* (100) NbTiO4 surface (No. 51), 7.8 Å thick layer: HSE06 (remark: doubtful) conduction band minimum below the vacuum level 3.58 eV